Calculated properties

In₈TeSeS₆ in Cm (biaxially strained by -0.5% in the (010) plane) was studied in GGA-PBE (remark: doubtful: the result may have an error that comes from the set-up or the analysis), where its electron effective mass equals 0.39 mₑ.